formula & space group & case & method & remark & formation enthalpy [eV per atom] \\
\hline
Au$_4$GeSb$_2$Sn & Imma, orthorhombic & Imma order with 46% unlike pairs & PET-MAD-S 1.6 (machine-learned potential) & doubtful: it relaxed to a cell whose proportions differ from the given one's by over 8% & 0.08 \\
HfMnPt$_2$ intermetallic & P4/mmm, tetragonal & - & DFT (PBEsol) & - & -0.81 \\
Cs2PtTeO6 & P-3m1 & - & revTPSS & - & -1.20 \\
chromium arsenide (Cr$_3$As) & Pm$\bar{3}$n, cubic & - & HSE06 hybrid DFT & doubtful: it includes the strain energy of another functional's geometry & 0.71 \\
BiGeI$_6$Tl & P312, trigonal & - & r2SCAN+D3(BJ) & doubtful: it includes the strain energy of another functional's geometry & -0.72 \\
SrGa$_6$ intermetallic & Pm$\bar{3}$m, cubic & - & r2SCAN meta-GGA & - & -0.01 \\
yttrium cobalt silicide (Y$_3$Co$_2$Si$_3$) & C2/m, monoclinic & - & DFT (PBEsol) & - & -0.66 \\
Ca4SSe3 & Cmmm & - & TM & - & -2.14 \\
niobium vanadium germanide (NbV$_3$Ge$_8$) & Immm, orthorhombic & - & PET-OMat-S (machine-learned potential) & - & -0.14 \\
BaCa3O4 & Cmmm & - & mBEEF & - & -3.01 \\
MgZrSi2O7 & C2 & - & HSE06 hybrid DFT & - & -3.15 \\
lead titanium tin oxide (Pb$_2$TiSnO$_6$) & Fm$\bar{3}$m, cubic & - & SevenNet-0 (machine-learned potential) & - & -1.87 \\
As$_4$Bi$_5$Te & Immm, orthorhombic & - & r2SCAN meta-GGA & - & 0.01 \\
Ge$_3$Pb$_6$Sn & I$\bar{4}$m2, tetragonal & - & PET-OMAD-S (machine-learned potential) & - & 0.25 \\
calcium lanthanum copper sulfide (CaLaCuS$_3$) & Cmcm, orthorhombic & - & DFT (PBEsol) & - & -1.70 \\
Sc2Al6AsP3 & Amm2 & - & PET-OMAD-S (machine-learned potential) & doubtful: it relaxed to a cell whose proportions differ from the given one's by over 8% & -0.39 \\